a Bi<sub>2</sub>SiO<sub>5</sub>(100)/BiO<sub>2</sub>(100) junction was studied in r2SCAN+rVV10 with HSE06 band edges (remark: this method missed its lab check), where its conduction band offset (Bi<sub>2</sub>SiO<sub>5</sub> relative to BiO<sub>2</sub>) equals 1.81 eV.

Within r2SCAN+rVV10 with dielectric-dependent hybrid r2SCAN band edges, F-43m BAs(111)B on F-43m BeS(111)A, fit 4 (remark: not checked against measurements) is found to have a conduction band offset (BAs relative to BeS) of -0.71 eV.

P-3m1 Mg3Sb2(0001) on Fm-3m PoO2(111) was studied in r2SCAN+rVV10 with HSE06 band edges (remark: this method missed its lab check), where its conduction band offset (Mg<sub>3</sub>Sb<sub>2</sub> relative to PoO<sub>2</sub>) equals 0.56 eV.

Within r2SCAN+rVV10 with HSE06 band edges, a ZnSb<sub>2</sub>O<sub>6</sub>(101)/TlI(010) junction (remark: this method missed its lab check) is found to have a conduction band offset (ZnSb<sub>2</sub>O<sub>6</sub> relative to TlI) of -2.23 eV.

Within r2SCAN+rVV10 with HSE06 band edges, a PbBr<sub>2</sub>(100)/Ca<sub>2</sub>Si(100) junction (remark: this method missed its lab check) is found to have a conduction band offset (PbBr<sub>2</sub> relative to Ca<sub>2</sub>Si) of -0.23 eV.

a Bi<sub>2</sub>O<sub>2</sub>S(021)/K<sub>2</sub>PdCl<sub>4</sub>(100) junction was studied in r2SCAN+rVV10 with HSE06 band edges (remark: this method missed its lab check), where its conduction band offset (Bi<sub>2</sub>O<sub>2</sub>S relative to K<sub>2</sub>PdCl<sub>4</sub>) equals -0.66 eV.

a Ge<sub>2</sub>Sb<sub>2</sub>Te<sub>5</sub>(0001)/TlI(001) junction was studied in r2SCAN+rVV10 with HSE06 band edges, where its conduction band offset (Ge<sub>2</sub>Sb<sub>2</sub>Te<sub>5</sub> relative to TlI) equals -1.06 eV.

Within r2SCAN+rVV10 with HSE06 band edges, I4/mmm SrO2(001) on R-3m GeSb2Te4(0001) (remark: this method missed its lab check) is found to have a conduction band offset (SrO<sub>2</sub> relative to GeSb<sub>2</sub>Te<sub>4</sub>) of 2.98 eV.

an AgGaS<sub>2</sub>(101)/MgGeP<sub>2</sub>(101) junction, coincidence cell 2 was studied in r2SCAN+rVV10 with HSE06 band edges (remark: this method missed its lab check), where its conduction band offset (AgGaS<sub>2</sub> relative to MgGeP<sub>2</sub>) equals -0.26 eV.

a Si<sub>3</sub>Ge(112) [diamond structure (110)]/Bi<sub>2</sub>Sn<sub>2</sub>O<sub>7</sub>(110) junction was studied in r2SCAN+rVV10 with HSE06 band edges, where its conduction band offset (Si<sub>3</sub>Ge relative to Bi<sub>2</sub>Sn<sub>2</sub>O<sub>7</sub>) equals -0.25 eV.

Within r2SCAN+rVV10 with HSE06 band edges, a PbSe(110)/polar orthorhombic ZrO<sub>2</sub>(110) junction (remark: this method missed its lab check) is found to have a conduction band offset (PbSe relative to ZrO<sub>2</sub>) of -2.33 eV.

Within r2SCAN+rVV10 with HSE06 band edges, P4/nmm BiOF(001) on Fm-3m NaI(110) (remark: this method missed its lab check) is found to have a conduction band offset (BiOF relative to NaI) of -1.95 eV.

a Te(10-10)/Bi<sub>2</sub>O<sub>3</sub>(010) junction was studied in r2SCAN+rVV10 with HSE06 band edges (remark: this method missed its lab check), where its conduction band offset (Te relative to Bi<sub>2</sub>O<sub>3</sub>) equals -0.95 eV.

a rhombohedral Ga<sub>2</sub>O<sub>3</sub>(0001)/PbS(111) junction was studied in r2SCAN+rVV10 with HSE06 band edges (remark: this method missed its lab check), where its conduction band offset (Ga<sub>2</sub>O<sub>3</sub> relative to PbS) equals 0.77 eV.

Within r2SCAN+rVV10 with HSE06 band edges, Pmc21 ScAlN2(010) [wurtzite (10-10)] on Fm-3m PbTe(100) (remark: this method missed its lab check) is found to have a conduction band offset (ScAlN<sub>2</sub> relative to PbTe) of 2.83 eV.

Within r2SCAN+rVV10 with HSE06 band edges, a BiOBr(001)/SiB<sub>3</sub>(110) junction (remark: this method missed its lab check) is found to have a conduction band offset (BiOBr relative to SiB<sub>3</sub>) of -1.72 eV.

an YOF(0001)/Bi<sub>2</sub>O<sub>2</sub>Se(101) junction was studied in r2SCAN+rVV10 with HSE06 band edges, where its conduction band offset (YOF relative to Bi<sub>2</sub>O<sub>2</sub>Se) equals 2.92 eV.

Within r2SCAN+rVV10 with HSE06 band edges, I41/amd GdVO4(100) on Fm-3m PbTe(110) (remark: 4f levels left out; this method missed its lab check) is found to have a conduction band offset (GdVO<sub>4</sub> relative to PbTe) of 0.50 eV.

a PtAs<sub>2</sub>(100)/MoO<sub>3</sub>(100) junction was studied in r2SCAN+rVV10 with HSE06 band edges (remark: this method missed its lab check), where its conduction band offset (PtAs<sub>2</sub> relative to MoO<sub>3</sub>) equals -0.16 eV.

a TlI(010)/BaAgP(0001) junction was studied in r2SCAN+rVV10 with HSE06 band edges (remark: this method missed its lab check), where its conduction band offset (TlI relative to BaAgP) equals -0.76 eV.

Within r2SCAN+rVV10 with HSE06 band edges, a hexagonal MoS<sub>2</sub>(0001)/PbSe(111) junction (remark: this method missed its lab check) is found to have a conduction band offset (MoS<sub>2</sub> relative to PbSe) of 0.26 eV.

a PbSe(110)/Ba<sub>4</sub>Ta<sub>2</sub>O<sub>9</sub>(0001) junction was studied in r2SCAN+rVV10 with HSE06 band edges (remark: this method missed its lab check), where its conduction band offset (PbSe relative to Ba<sub>4</sub>Ta<sub>2</sub>O<sub>9</sub>) equals -2.82 eV.

Within r2SCAN+rVV10, I-42d MgSiAs2(001) on F-43m AlAs(100), fit 2 (remark: not checked against measurements) is found to have a conduction band offset (MgSiAs<sub>2</sub> relative to AlAs) of 0.01 eV.

Within r2SCAN+rVV10 with HSE06 band edges, a tetragonal GeO<sub>2</sub>(100)/PbClF(001) junction (remark: this method missed its lab check) is found to have a conduction band offset (GeO<sub>2</sub> relative to PbClF) of -1.82 eV.